DFT results

When interstitial Co (Coᵢ) in monoclinic hafnium oxide (net spin 1 μB at charge +2 and 2 μB at charge +1) is calculated with DD-r²SCAN (remark: a lower electronic state was found; such values missed their lab check), the emission width at 0 K (electron capture at charge +2) is 0.63 eV.